compound	functional	remark	specific resistance [fΩ m²]	mean electron reflection probability [%]	Landauer conductance per area [×10¹⁵ S/m²]
(50-53) twinning boundary in the WC-type phase of TaN	r2SCAN + Landauer transport	this method missed its lab check on pure metals' clean boundaries; a lower structure may exist; sensitive to the cell, as the crystal has few channels	108	78.0	0.007216